Within r2SCAN meta-GGA, YRuSbO [P4/nmm] is found to have a net magnetization of 0.0 μB/atom.

Li2BaSiS4 [I-42m] was studied in time-dependent r²SCAN, where its energy of the dominant peak in the electron energy-loss spectrum from time-dependent DFT equals 20.4 eV.